Computed values

Calculations on arsenic on the silicon site (4-fold site) in SrRuSi3 [I4mm] (1 in 27) with r2SCAN+D3(BJ)-ATM yield an average DOS within approximately ±0.4 eV of the Fermi level of 0.466 states/eV per atom. With SCAN+rVV10, we obtain for HfTiVTa2C5 [Pm] an average DOS within approximately ±0.4 eV of the Fermi level of 0.309 states/eV per atom. Calculations on a neutral vacant copper site in SrMg3Cu [P21/m] (60-atom cell) with HSE06 yield an average DOS within approximately ±0.4 eV of the Fermi level of 0.468 states/eV per atom. Calculations on cadmium on the gallium site in LaRu2Ga2B [P4/mmm] (1 in 8) with HISS yield an average DOS within approximately ±0.4 eV of the Fermi level of 0.253 states/eV per atom. With PBEsol, we obtain for a neutral vacant aluminum site in Zn7Al [Fm-3m] (32-atom cell) (remark: doubtful) an average DOS within approximately ±0.4 eV of the Fermi level of 0.335 states/eV per atom. With LDA, we obtain for bismuth on the titanium site in δ′-Ti2N (1 in 20) an average DOS within approximately ±0.4 eV of the Fermi level of 0.603 states/eV per atom. Calculations on a neutral vacant sulfur site (site 6 of 8) in VMo2TaS8 [P3m1] (36-atom cell) with r2SCAN yield an average DOS within approximately ±0.4 eV of the Fermi level of 0.226 states/eV per atom and a maximum local spin moment of 0.968 μB. Calculations on a neutral vacant silver site (next to 6 Ag and 6 Al) in Ag5Al7 [P2/m] (24-atom cell) with HSE06 yield an average DOS within approximately ±0.4 eV of the Fermi level of 0.312 states/eV per atom. Calculations on lead on the tin site (site 3 of 4) in ZrMn6AlSn5 [P-6m2] (1 in 15) with PBEsol yield an average DOS within approximately ±0.4 eV of the Fermi level of 0.626 states/eV per atom, a spin polarization near the Fermi level of 7.27 %, a total spin moment m_s of the cell of 36.27 μB and a maximum local spin moment of 2.225 μB. Calculations on a neutral vacant scandium site in ScFe4Si2 [P42/mnm] (28-atom cell) with HSE06 yield an average DOS within approximately ±0.4 eV of the Fermi level of 0.432 states/eV per atom, a spin polarization near the Fermi level of -14.45 %, a total spin moment m_s of the cell of 39.25 μB and a maximum local spin moment of 2.803 μB. Calculations on silver on the tin site in hexagonal Ti3Sn (25% Ag) with vdW-DF3-opt1 (remark: doubtful: the average over energy may be far from the value at the Fermi level itself, and can even change the other way) yield an average DOS within approximately ±0.4 eV of the Fermi level of 1.263 states/eV per atom. With r2SCAN, we obtain for arsenic on the germanium site (site 7 of 7) in Pt5Ni3Ge7Si [Pm] (1 in 21) an average DOS within approximately ±0.4 eV of the Fermi level of 0.311 states/eV per atom. Calculations on sulfur on the oxygen site (next to 2 Cu) in Ba2CuO3 [Immm] (1 in 15) with r2SCAN yield an average DOS within approximately ±0.4 eV of the Fermi level of 0.128 states/eV per atom. Calculations on Hf4Ti4C5 [R3m] with r2SCAN+SOC yield an average DOS within approximately ±0.4 eV of the Fermi level of 0.435 states/eV per atom. Calculations on LiErNiSn [F-43m] with PBEsol yield an average DOS within approximately ±0.4 eV of the Fermi level of 1.429 states/eV per atom, a spin polarization near the Fermi level of -80.08 % and a maximum local spin moment of 2.609 μB. With r2SCAN, we obtain for Sr6Hg4SnGe3 [C2] an average DOS within approximately ±0.4 eV of the Fermi level of 0.534 states/eV per atom.